Computed values

(101)-oriented α-cristobalite SiO$_{2}$ with single ≡Si–OH groups at a surface concentration of 4.9 nm⁻², reaction O-H* + MoCl5 → O-MoCl4* + HCl, simulation cell cross-section 1.63 nm²; HSE06-D3(BJ)//r2SCAN+rVV10 (remark: not checked against measurements); energy change of reaction from isolated reactants to adsorbed products -1.10 eV; net reaction energy with reactants and products at infinite separation -0.75 eV; product desorption energy 0.35 eV
pristine C54 TiSi$_{2}$(001), surface Ti atom (bonded to H and 8 Si, and to C and Al of the adsorbate; 0.1 Å above the adsorbate-free surface's top heavy atom) beside reacted AlMe2Cl (inserted into a surface bond), areal coverage of 0.64 per square nanometer; r2SCAN on r2SCAN+rVV10 geometries (remark: the thin slab distorts; the surface is metastable, as it has a lower form; other products may be lower); Q$_{Bader}$ of Ti (ground state) 1.30 e; Bader charge on core-ionised Ti, counting the hole's positive charge 0.90 e
β-Si3N4(0001) with 6.0 NH2 and 6.0 NH per nm², C atom (in C10H14IrO4; bonded to H and 2 C; one of 2 alike) of the adsorbed product of the step N-H* + Ir(acac)3 → N-Ir(acac)2* + Hacac, coverage 0.67 per nm²; r2SCAN+rVV10 (remark: the product may have lower forms); C–H bond length 1.08 Å; C-C bond distance 1.40 Å; height along the surface normal, measured from the adsorbate-free slab's topmost heavy atom 3.5 Å
amorphous Ga2O3, O atom (of a hydroxyl; neighbours Ga at 1.93 Å (which has 5 O), Ga at 1.96 Å (5 O); H at 0.981 Å; 0.98 Å from the defect) at interstitial H (charge -1; as a hydroxyl; nearest metals Ga at 2.4 Å, Ga at 2.5 Å, Ga at 2.5 Å, Ga at 2.6 Å and Ga at 2.7 Å); LAK ΔSCF on r2SCAN geometries (remark: a learned potential made the glass; metals trap two of the electrons, and in HSE06 such forms are almost never as stable as charge +1; includes a lasting rearrangement of the glass; without the cell's charged background, about 0.2 eV higher per unit of positive charge); O 1s binding energy relative to the average for oxygen in the defect-free film 0.31 eV